Crystal, Space group, Method, Theoretical energy band gap [eV]
tetragonal Au4SiO4, P4_2/n, r2SCAN, 0.9
SrBiCuS2Se, Cmcm, HSE06, 2.2